LuNbS₄ in C2/c, #15 by SevenNet-0 (machine-learned potential) → bulk modulus K 52 GPa
MgCdZn4Se6 in P3m1 by DFT-r2SCAN → bulk modulus K 59 GPa
Nb₃Mo₃SiGe in R3, #146 by DFT-PBEsol → bulk modulus K 228 GPa
Ti₅Zn₃ in Cmmm, #65 by DFT-PBEsol → bulk modulus K 118 GPa
Zn₂Al₂S₂Se₃ in P-3m1, #164 by r²SCAN+D3(BJ) → bulk modulus K 44 GPa
CoSnAl₂ in Cmcm, #63, on the lattice of CoGaAl2 by DFT-r2SCAN → bulk modulus K 198 GPa
RbY₂TlSe₄ in P-6m2, #187 by MACE-MPA-0 (machine-learned potential) → bulk modulus K 35 GPa
MgHg₂ZnTe₄ in P-4m2, #115, on the lattice of CdHg2ZnTe4 by DFT-PBEsol → bulk modulus K 41 GPa
Hg₄Ag₅ in I4/mmm, #139 by SevenNet-0 (machine-learned potential) → bulk modulus K 62 GPa
YSc₂AlN₄ in Pmmm, #47 by PET-OMat-S (machine-learned potential) → bulk modulus K 190 GPa
TaFe₂ in Fd-3m, #227 by DFT-r2SCAN → bulk modulus K 199 GPa
Ag2ZnSnS4 in Aem2 by MACE-MPA-0 (machine-learned potential) → bulk modulus K 50 GPa
MgAgZn₂Te₄ in Ama2, #40 by PET-MAD-S 1.6 (machine-learned potential) → bulk modulus K 42 GPa
C₉F₅N in P-1, #2 by rVV10 → bulk modulus K 11 GPa
Ti5CuNi2 in P4/mmm by EAM (force field) → bulk modulus K 116 GPa
Nb₆AgHg₃ in Amm2, #38 by PET-OMat-S (machine-learned potential) → bulk modulus K 112 GPa
Cr₅Te₆Se₂ in C2/m, #12 by MACE-MPA-0 (machine-learned potential) → bulk modulus K 38 GPa
Zr₂Ti₂Ru₃N₇ in R3m, #160 by PET-OMat-S (machine-learned potential) → bulk modulus K 263 GPa
CdCrSi₄O₁₀ in P4/ncc, #130 by HISS → bulk modulus K 120 GPa
CoAg₃Au₂Sn₈ in Pm, #6 by PET-OMat-S (machine-learned potential) → bulk modulus K 62 GPa
ZrIr₈ in I4/mmm, #139 by MACE-MPA-0 (machine-learned potential) → bulk modulus K 349 GPa
antifluorite Be₂C by AFQMC → bulk modulus K 211 GPa
Fe₆Pd₅Ni in Immm, #71 by MACE-MPA-0 (machine-learned potential) → bulk modulus K 165 GPa
Ti₅WCo₄ in P4/mmm, #123 by PET-OMat-S (machine-learned potential) → bulk modulus K 158 GPa